| Compound | Symmetry | Case | Method | Remark | Result |
|---|---|---|---|---|---|
| Ca2ScPt7P3 | I-4m2 | neutral Pt-on-P antisite (Pt(P)) (4-fold site), 26-atom simulation cell, with respect to the elemental phases | PBEsol | - | defect formation enthalpy ΔH_f 3.3 eV |
| chalcopyrite-type zinc germanium phosphide | - | Au on the Ge site (Au(Ge)), substituted fraction x = 1/8 | PBEsol | doubtful | ΔE_sub 1.7 eV |
| Sc3Rh | Pnma | - | WC | doubtful: it includes the strain energy of another functional's geometry | heat of formation -0.5 eV/atom |
| antiferrodistortive strontium titanate | - | Mo on the Sr site (Mo(Sr)), substituted fraction x = 1/8 | vdW-DF | doubtful: it includes the strain energy of another functional's geometry | ΔE_sub 8.0 eV |